Within r2SCAN, ZnAg₂Cl₄ [I4̄2m, tetragonal] is found to have a mean electronic dielectric constant ε∞ of 3.048, a long-wavelength index of refraction (isotropic average) of 1.746 and a birefringence n∥ − n⊥ relative to the optic axis of -0.029.